Simulation summary

We ran r2SCAN on Cr replacing Y (CrY) in rhombohedral yttrium oxide fluoride in #166 and found that its Cr–O nearest-neighbour bond length for charge 0 is 1.89 Å, its magnitude of the Cr displacement from its lattice site for defect charge 0 is 0.43 Å, its Cr–O nearest-neighbour bond length for charge -1 is 1.96 Å, its magnitude of the Cr displacement from its lattice site for defect charge -1 is 0.78 Å, its Cr–O nearest-neighbour bond length for charge -2 is 1.97 Å and its magnitude of the Cr displacement from its lattice site for defect charge -2 is 0.94 Å.